Calculations on Pb2ZnSF4 [Pm] with HSE yield a theoretical band gap of 3.8 eV. With r²SCAN, we obtain for LaWSbO6 [P21/c] a density of 6.61 g/cm³, an energy above competing phases of 86 meV/atom and a cohesive energy of 6.00 eV/atom. With r2SCAN+U+rVV10, we obtain for Cu2O3 [No. 43] a density of 6.00 g/cm³. Calculations on La4Pd2ThTe8 [No. 82] with HSE yield a theoretical least direct gap of 1.52 eV. With HSE, we obtain for RbSc3Te5 [C2/m] a theoretical least direct gap of 1.23 eV and a theoretical band gap with spin-orbit coupling of 0.81 eV. With r²SCAN, we obtain for the Ti2CoBeAl2(101) surface [No. 63] a surface energy of 2.0 J/m². With r2SCAN+rVV10, we obtain for InGaSe3 [No. 160] a shear modulus of 19 GPa and a Young's modulus of 49 GPa. Calculations on the NiCu31Ge4(001) surface [No. 6] with r²SCAN yield an adsorption energy of whole H2O in r2SCAN of -0.59 eV. With r2SCAN+rVV10, we obtain for the La5Ge3(11-22) surface [No. 193] a work function of 3.0 eV. With r2SCAN+rVV10, we obtain for MgReCN [No. 186] a bulk modulus of 265 GPa. Calculations on RePt8 [I4/mmm] with r²SCAN yield a formation energy of -0.1 eV per atom. Calculations on Cu3AuI4 [No. 215] with r2SCAN+rVV10 yield a magnetic moment of 0.0 μB per atom. Calculations on Hf3Zr3W4N6S8Br4F2 [No. 143] with HSE yield a theoretical least direct gap of 2.04 eV. Calculations on ordered PdIn0.75Al0.25 [No. 146] with r²SCAN yield a volume of 17 Å³ per atom. With r²SCAN, we obtain for La3Bi5O8I8 [No. 35] an electronic permittivity by r2SCAN of 5.79. Calculations on Os2ZrSi [No. 225] with r²SCAN yield a volume of 15 Å³ per atom. With r²SCAN, we obtain for the hexagonal Laves phase ZrOs2(21-30) surface a work function of 4.3 eV. Calculations on CuMgTeSe3O10 [P1] with r2SCAN+U+rVV10 yield a bulk modulus of 36 GPa. Calculations on RbY3Hf2O9 [No. 11] with r2SCAN+rVV10 yield a formation energy of -3.7 eV per atom. With r²SCAN, we obtain for PdF2 [No. 87] a theoretical band gap of 1.7 eV. Calculations on In2P2Se3S5 [No. 4] with an optimally tuned hybrid (PBE-based, with a spin-orbit correction) yield a theoretical excess of the least direct gap over the band gap, by the optimally tuned hybrid of 0.27 eV. With r²SCAN, we obtain for Ta8Si4BiSb3 [No. 97] a theoretical band gap of 0.0 eV. With r²SCAN, we obtain for BeGaAl2GeN5 [C2221] a shear modulus of 133 GPa and a Young's modulus of 328 GPa. With r²SCAN, we obtain for Mg26SiTe27 [No. 160] a volume of 34 Å³ per atom. Calculations on the WO2(110) surface [No. 4] with r2SCAN+U (remark: may be polar) yield a surface energy of 1.6 J/m². Calculations on Mg11PtW12O48 [P2] with r2SCANh yield a magnetic moment of 0.0 μB per atom. With r²SCAN, we obtain for Mn4VN5 [P4/nmm] a volume of 9 Å³ per atom. Calculations on PbGaF7 [No. 12] with r2SCAN+rVV10 yield a bulk modulus of 66 GPa. Calculations on HgCd3In8Se16 [No. 115] with DD-r2SCANH with spin-orbit coupling yield a theoretical band gap of 1.1 eV. Calculations on the HfTi2SbN2(10-12) surface [No. 194] with GGA-PBEsol yield a work function of 3.4 eV. With r²SCAN, we obtain for MoFe6Sb4 [No. 139] a largest atomic moment of 2.95 μB, a magnetisation of 0.95 T, a size of the spin polarisation at Fermi level of 13 % and a lead of parallel spins over the best other order of 13 meV per magnetic atom. With r²SCAN, we obtain for CrV2O4 [I41/amd] a theoretical band gap of 0.0 eV.